Computed values

crystal	symmetry	system	theory	remark	result
amorphous SiOₓ with x = 1.5 (modelled as Si44O66)	-	one He atom, at one cell's lowest site, centred 3.1 Å from the nearest atom of the undisturbed glass, closest contact He to O 3.11 Å	rev-vdW-DF2 on r²SCAN+rVV10 geometries	not checked against measurements; the glass is a bond-switching model	solution energy (relative to the free gas, negative if bound) -0.06 eV
SiTi	Pnma, #62	Sc substituting for Si (Sc_Si)	r2SCAN	not checked against measurements	solution energy of Sc relative to bulk Sc and bulk Si 3.55 eV
interstitially incorporated Mg in amorphous SrTiO3	-	charge +2, Fermi level at mid-gap, mean over cells' lowest sites	r²SCAN+rVV10 on r²SCAN geometries	not checked against measurements; a learned potential made the glass	formation energy in the Mg-rich limit (bulk Mg reference) -3.47 eV; E_sol (ref. free Mg atom) -5.29 eV
AlCTa2	P63/mmc, #194	K substituting for Al (K_Al)	r2SCAN	not checked against measurements	solution energy of K relative to bulk K and bulk Al 5.89 eV